First-principles data

1. hexagonal MnV4S8 in P63/mmc: r2SCAN second-order elastic constant C11 173 GPa, second-order elastic constant C12 38.3 GPa, second-order elastic constant C13 20.7 GPa, second-order elastic constant C33 76.0 GPa, second-order elastic constant C44 32.3 GPa
2. tetragonal La2CoGa7 in P-4m2: r2SCAN n(Ga 4s) per atom summed over filled states 1.0, occupied Ga 4s band center relative to the Fermi level -7.14 eV, n(Ga 4p) per atom summed over filled states 2.1, occupied Ga 4p band center relative to the Fermi level -3.65 eV
3. monoclinic KTlAgCl6 in C2: r2SCAN+rVV10 shifted to the HSE06 gap n(589 nm) at 32° from the a axis 1.66, index of refraction at 589 nm for light polarized 38° from the c-axis 2.09, refractive index for 589 nm light polarised parallel to the b-axis 2.24
4. BaSr4Au in C2/c: r2SCAN density ρ 3.71 g/cm³